First-principles data

When a (102) slab of MgGa2Te4 in I-4 is calculated with r²SCAN+rVV10, the specific surface energy is 0.5 J/m².